1. bare rutile GeO2(110), ordered monolayer of the phosphonic acid C18H39O3P (R-PO(OH)2 → RPO3H* + H*, R = octadecyl, H* on a surface anion), Γ = 3.74 molecules nm⁻², 2/cell: rev-vdW-DF2 (remark: this kind of calculation missed its lab check; sensitive to the slab's thickness; such changes were mostly too negative; protons moved, so the layer isn't quite the equation's product) vacuum level shift ΔE_vac on coating, excluding band bending -2.44 eV
2. bare rutile SnO2(110), ordered monolayer of the carboxylic acid C3H6O2 (R-COOH → RCOO* + H*, R = ethyl, H* on a surface anion), Γ = 2.33 molecules nm⁻², 1/cell: BEEF-vdW on rev-vdW-DF2 geometries (remark: this kind of calculation missed its lab check; sensitive to the slab's thickness; such changes were mostly too negative) vacuum level shift ΔE_vac on coating, excluding band bending -2.09 eV
3. bare rutile TiO2(110), ordered monolayer of the carboxylic acid C19H38O2 (R-COOH → RCOO* + H*, R = octadecyl, H* on a surface anion), 2.61 molecules per nm², 1 per cell: optB88-vdW on rev-vdW-DF2 geometries (remark: this kind of calculation missed its lab check; sensitive to the slab's thickness; such changes were mostly too negative) vacuum level shift ΔE_vac on coating, excluding band bending -1.42 eV
4. bare Ta(110), ordered monolayer of the carboxylic acid C3H6O2 (R-COOH → RCOO* + ½ H2, R = ethyl), 4.35 molecules per nm², 1 per cell: r²SCAN+rVV10 on rev-vdW-DF2 geometries (remark: this kind of calculation missed its lab check; such changes were mostly too negative; a carboxylate has bent over, and binds through its carbon too) ΔΦ -1.81 eV
5. unmodified copper (100), ordered monolayer of the sulfonic acid C6H6O3S (R-SO3H → RSO3* + ½ H2, R = phenyl), Γ = 3.94 molecules nm⁻², 2/cell: r²SCAN+rVV10 on rev-vdW-DF2 geometries (remark: this kind of calculation missed its lab check; such changes were mostly too negative) ΔΦ -2.09 eV
6. bare Co(0001), ordered monolayer of the alkyne C12H5F17 (R-C≡CH → RCC* + ½ H2, R = 1H,1H,2H,2H-perfluorodecyl), 3.17 molecules per nm², 1 per cell: optB88-vdW on rev-vdW-DF2 geometries (remark: this kind of calculation missed its lab check; such changes were mostly too negative; noisy by about 0.05 eV) ΔΦ 0.14 eV
7. Si(110):H (1 H per topmost Si), ordered monolayer of the alkene C20H40 (Si-H* + R-CH=CH2 → Si-CH2CH2R*, R = octadecyl), Γ = 4.79 molecules nm⁻², 2/cell: r²SCAN+rVV10 on rev-vdW-DF2 geometries (remark: this kind of calculation missed its lab check; such changes were mostly too negative) vacuum level shift ΔE_vac on coating, excluding band bending -0.73 eV
8. bare θ-TaN(0001), ending in Ta, ordered monolayer of the carboxylic acid C9H18O2 (R-COOH → RCOO* + ½ H2, R = octyl), Γ = 3.84 molecules nm⁻², 2/cell: r²SCAN+rVV10 on rev-vdW-DF2 geometries (remark: this kind of calculation missed its lab check; such changes were mostly too negative; a carboxylate has bent over, and binds through its carbon too) ΔΦ -2.57 eV
9. bare CoSi2(111), ending in a Si-Co-Si trilayer, ordered monolayer of the amine C12H27N (R-NH2 → RNH2*, R = dodecyl), Γ = 3.28 molecules nm⁻², 2/cell: BEEF-vdW on rev-vdW-DF2 geometries (remark: this kind of calculation missed its lab check; such changes were mostly too negative) ΔΦ -2.81 eV
10. bare tetragonal SrTiO3(001), SrO-ended, ordered monolayer of the sulfonic acid C6H6O3S (R-SO3H → RSO3* + H*, R = phenyl, H* on a surface anion), Γ = 4.95 molecules nm⁻², 3/cell: r²SCAN+rVV10 on rev-vdW-DF2 geometries (remark: this kind of calculation missed its lab check; such changes were mostly too negative; includes a rearrangement of the surface) vacuum level shift ΔE_vac on coating, excluding band bending 1.44 eV
11. bare Al(111), ordered monolayer of the thiol C11H22S (R-SH → RS* + ½ H2, R = undec-10-enyl), 4.84 molecules per nm², 1 per cell: rev-vdW-DF2 (remark: this kind of calculation missed its lab check; such changes were mostly too negative; a thicker slab binds a little more weakly) ΔΦ -0.64 eV
12. pristine RuAl(110), ordered monolayer of the phosphonic acid C11H25O4P (R-PO(OH)2 → RPO3H* + ½ H2, R = 11-hydroxyundecyl), Γ = 3.99 molecules nm⁻², 1/cell: BEEF-vdW on rev-vdW-DF2 geometries (remark: this kind of calculation missed its lab check; r2SCAN+rVV10's magnetism here may be an artefact; such changes were mostly too negative) ΔΦ -0.71 eV
13. pristine GaN(10-10), ordered monolayer of the phosphonic acid C12H24F3O3P (R-PO(OH)2 → RPO3H* + H*, R = 12,12,12-trifluorododecyl, H* on a surface anion), Γ = 2.43 molecules nm⁻², 2/cell: rev-vdW-DF2 (remark: this kind of calculation missed its lab check; such changes were mostly too negative; protons moved, so the layer isn't quite the equation's product) vacuum level shift ΔE_vac on coating, excluding band bending 0.99 eV
14. bare m-ZrO2(001) surface, ordered monolayer of the sulfonic acid C4H10O3S (R-SO3H → RSO3* + H*, R = butyl, H* on a surface anion), Γ = 3.73 molecules nm⁻², 1/cell: r²SCAN+rVV10 on rev-vdW-DF2 geometries (remark: this kind of calculation missed its lab check; such changes were mostly too negative; the surface may rebuild to a lower form) vacuum level shift ΔE_vac on coating, excluding band bending -0.86 eV
15. bare α-Al2O3(1-102), ordered monolayer of the phosphonic acid C18H39O3P (R-PO(OH)2 → RPO3H* + H*, R = octadecyl, H* on a surface anion), 2.74 molecules per nm², 2 per cell: BEEF-vdW on rev-vdW-DF2 geometries (remark: this kind of calculation missed its lab check; such changes were mostly too negative; protons moved, so the layer isn't quite the equation's product) vacuum level shift ΔE_vac on coating, excluding band bending -0.22 eV
16. pristine NiAl(110), ordered monolayer of the phosphonic acid C10H6F17O3P (R-PO(OH)2 → RPO3H* + ½ H2, R = 1H,1H,2H,2H-perfluorodecyl), Γ = 2.89 molecules nm⁻², 1/cell: rev-vdW-DF2 (remark: this kind of calculation missed its lab check; such changes were mostly too negative) ΔΦ -0.07 eV
17. bare ZnO(10-10) in the wurtzite structure, ordered monolayer of the carboxylic acid C9H18O2 (R-COOH → RCOO* + H*, R = octyl, H* on a surface anion), Γ = 3.98 molecules nm⁻², 2/cell: BEEF-vdW on rev-vdW-DF2 geometries (remark: this kind of calculation missed its lab check; such changes were mostly too negative) vacuum level shift ΔE_vac on coating, excluding band bending -0.55 eV
18. bare La2O3(0001) in its hexagonal polymorph, ordered monolayer of the phosphonic acid C18H39O3P (R-PO(OH)2 → RPO3H* + H*, R = octadecyl, H* on a surface anion), Γ = 2.99 molecules nm⁻², 2/cell: r²SCAN+rVV10 on rev-vdW-DF2 geometries (remark: this kind of calculation missed its lab check; such changes were mostly too negative; protons moved, so the layer isn't quite the equation's product; includes a rearrangement of the surface) vacuum level shift ΔE_vac on coating, excluding band bending -0.44 eV
19. pristine AlN(10-10), ordered monolayer of the phosphonic acid C12H11O3P (R-PO(OH)2 → RPO3H* + H*, R = biphenyl-4-yl, H* on a surface anion), Γ = 2.59 molecules nm⁻², 2/cell: r²SCAN+rVV10 on rev-vdW-DF2 geometries (remark: this kind of calculation missed its lab check; such changes were mostly too negative; protons moved, so the layer isn't quite the equation's product) vacuum level shift ΔE_vac on coating, excluding band bending 1.56 eV
20. unmodified platinum (111), ordered monolayer of the alcohol C12H26O (R-OH → RO* + ½ H2, R = dodecyl), Γ = 3.75 molecules nm⁻², 1/cell: r²SCAN+rVV10 on rev-vdW-DF2 geometries (remark: this kind of calculation missed its lab check; such changes were mostly too negative) ΔΦ -1.02 eV
21. unmodified rhodium (111), ordered monolayer of the alkyne C20H38 (R-C≡CH → RCC* + ½ H2, R = octadecyl), Γ = 5.36 molecules nm⁻², 1/cell: optB88-vdW on rev-vdW-DF2 geometries (remark: this kind of calculation missed its lab check; such changes were mostly too negative; noisy by about 0.05 eV) ΔΦ -1.54 eV
22. 4H-SiC(0001), with one OH on each top Si atom, ordered monolayer of the aminosilane C8H21NSi (O-H* + R-SiMe2(NMe2) → O-SiMe2R* + HNMe2, R = butyl), 2.44 molecules per nm², 1 per cell: rev-vdW-DF2 (remark: this kind of calculation missed its lab check; on the hexagonally stacked one of this polytype's two terraces; such changes were mostly too negative; the uncoated slab has two close forms, which differ in work function) vacuum level shift ΔE_vac on coating, excluding band bending -0.26 eV
23. bare W(110), ordered monolayer of the carboxylic acid C12H24O2 (R-COOH → RCOO* + ½ H2, R = undecyl), 4.72 molecules per nm², 1 per cell: optB88-vdW on rev-vdW-DF2 geometries (remark: this kind of calculation missed its lab check; such changes were mostly too negative; noisy by about 0.05 eV; a carboxylate has bent over, and binds through its carbon too) ΔΦ -1.00 eV
24. pristine ZrN(100), ordered monolayer of the amine C6H7N (R-NH2 → RNH2*, R = phenyl), Γ = 3.82 molecules nm⁻², 2/cell: r²SCAN+rVV10 on rev-vdW-DF2 geometries (remark: this kind of calculation missed its lab check; such changes were mostly too negative) ΔΦ -0.35 eV